{"compound": "SnSe2 on ZrSe2 (antiparallel heterobilayer, AbC AcB stacking)", "system": "stacking listed bottom to top, anions in uppercase, layers strained to a common in-plane lattice constant", "method": "optB86b-vdW", "remark": "not checked against measurements", "valence-band maximum (VBM) vs. vacuum above the slab [eV]": -5.728, "E_CBM − E_vac (top side) [eV]": -5.361}
{"compound": "Si–Si bond-breaking reaction in H2O solution between the HF2⁻ anion and the Si(OH)-Si backbond of the H-saturated Si9 single-dimer cluster representing the Si(100) surface", "system": "extra explicit waters: 3, etchant: 1 M, mechanism: associative", "method": "ωB97M-V/C-PCM//B3LYP-D4", "remark": "this method missed its lab check; the change with temperature is unreliable", "log10 k (Eyring, per bond, k in s⁻¹, 80 °C, 1 M etchant)": 2.8}
{"compound": "the Os2Al3-type Ru2Al3(110) / 8 F atoms per nm² / Os2Al3-type Ru2Al3(110) junction", "system": "listed from the bottom up, close-packed rows parallel", "method": "LDA + Landauer transport", "remark": "the same calculation in r2SCAN missed its lab check on sharp joins of pure metals; an idealized interface; its magnetic state is unsure; a lower structure may exist", "spin-resolved specific resistance (spin up) [fΩ m²]": 8.30, "specific resistance for spin-down electrons [fΩ m²]": 7.89}
{"compound": "HfBr4 on β-Si3N4(0001) with surface coverages of 6.0 NH2/nm² and 6.0 NH/nm²", "system": "coverage 0.67 × 10¹⁴ cm⁻², molecular state", "method": "r2SCAN+rVV10", "remark": "not checked against measurements", "E_slab+ads − E_slab − E_ads,free [eV]": -1.29}
{"compound": "gaseous Cu(NH2)(acac)", "system": "name: (acetylacetonato)(amido)copper", "method": "B2GP-PLYP-D3(BJ)//ωB97X-D3(BJ)", "remark": "not checked against measurements", "IP_vert [eV]": 8.39}
{"compound": "AbA-BcB-CaC-AbA stacked 4-layer MoS2", "system": "sites labeled bottom to top, uppercase for anions, carriers induced equally by top and bottom gates, Fermi-Dirac occupations at 300 K, frozen geometry", "method": "rev-vdW-DF2", "remark": "not checked against measurements", "p_1/p_tot (layers numbered from the bottom) at hole doping p_tot = 3×10¹³ cm⁻²": 0.11, "p_2/p_tot (layers numbered from the bottom) at hole doping p_tot = 3×10¹³ cm⁻²": 0.28, "p_3/p_tot (layers numbered from the bottom) at hole doping p_tot = 3×10¹³ cm⁻²": 0.38, "p_4/p_tot (layers numbered from the bottom) at hole doping p_tot = 3×10¹³ cm⁻²": 0.23, "p_1/p_tot (layers numbered from the bottom) at hole doping p_tot = 1×10¹³ cm⁻²": 0.05, "p_2/p_tot (layers numbered from the bottom) at hole doping p_tot = 1×10¹³ cm⁻²": 0.28}
{"compound": "vitreous ZrO2", "system": "reaction Zr-O + H2O → Zr-OH + H-O of one molecule with one Zr-O bond, one bond chosen as representative, 2.05 Å long, coordination 7 O at the attacked Zr and 3 Zr at the leaving O, angles to the bond at that O 98° and 140°", "method": "PBE0-D3(BJ) on r2SCAN+rVV10 geometries", "remark": "barely checked against measurements; a learned potential made the glass; other bonds change too; probably about 0.2 eV too low, to judge by coupled cluster on molecules; the search is unsure in glasses with a metal; the attacked bond doesn't fully break", "saddle-point energy (isolated molecule + pristine glass taken as zero) [eV]": 1.66, "barrier height from the molecule's lowest-energy configuration adjacent to the bond [eV]": 0.15}
{"compound": "Si28B6P4O75 model of BPSG with three B and two P for every 14 Si", "system": "one NH3 molecule", "method": "r2SCAN on r2SCAN+rVV10 geometries", "remark": "not checked against measurements; the glass is a bond-switching model; in some cells a lower path may be missing, or a structure isn't fully relaxed, or the barrier is only a lower bound for its path", "activation energy for diffusion, from the most stable site to the top of the easiest path through the glass (median of 5 cells) [eV]": 1.55}
{"compound": "bare Cu(111)", "system": "reaction PhPO3H2 → C6H6O3P* + H* (by O-H scission; PhPO3H2 = phenylphosphonic acid), 0.88 nm² cell, gas at 10 Pa", "method": "transition-state theory on r2SCAN+rVV10", "remark": "this method missed its lab check on sticking probabilities; assumes that the H is carried off", "log10 of the net rate per site in s⁻¹ at 150 °C, ignoring competing reactions": 4.3, "log10 of the net rate per site in s⁻¹ at 250 °C, ignoring competing reactions": 4.3, "log10 of the net rate per site in s⁻¹ at 350 °C, ignoring competing reactions": 4.2, "log10 of the net rate per site in s⁻¹ at 450 °C, ignoring competing reactions": 4.2}
{"compound": "Ir(111), with a quarter layer of O in fcc hollows (2×2)", "system": "surface O atom (bonded to 2 Ir, and to Ta of the adsorbate; 0.5 Å above the adsorbate-free surface's top heavy atom) beside reacted Ta(NMe2)5 (split into C10H28N5Ta (on Ir and O) and 2 × H (on Ir)), coverage 0.98 per nm²", "method": "r2SCAN on r2SCAN+rVV10 geometries", "remark": "other products may be lower", "initial-state Bader charge of O (no core hole) [e]": -1.04, "atoms-in-molecules (AIM) charge on O with the core vacancy present and its charge counted [e]": -0.73}
{"compound": "gas-phase reaction WCl5(NEtMe) → WCl5 + NEtMe", "method": "ωB97M-V//PBE0-D3(BJ)", "remark": "not checked against measurements; unsure, as CCSD(T) disagrees; spin-orbit coupling is treated only roughly", "DH_298 (bond dissociation enthalpy) [kJ/mol]": 182.1, "reaction Gibbs free energy at 298 K and 1 bar [kJ/mol]": 123, "reaction Gibbs free energy at 500 K and 1 bar [kJ/mol]": 83, "reaction Gibbs free energy at 700 K and 1 bar [kJ/mol]": 45}
{"compound": "gas-phase ligand-exchange reaction of MoO2Cl2 with SiH3N(CH3)2 to form MoO2(N(CH3)2)Cl and SiH3Cl", "method": "transition-state theory with Eckart tunneling on PW6B95-D3(BJ)//ωB97X-D3(BJ)", "remark": "not checked against measurements", "log10 k at 100 °C (high-pressure limit, k in cm³ molecule⁻¹ s⁻¹)": -19.0, "log10 k at 200 °C (high-pressure limit, k in cm³ molecule⁻¹ s⁻¹)": -18.4, "log10 k at 300 °C (high-pressure limit, k in cm³ molecule⁻¹ s⁻¹)": -17.9, "log10 k at 400 °C (high-pressure limit, k in cm³ molecule⁻¹ s⁻¹)": -17.6}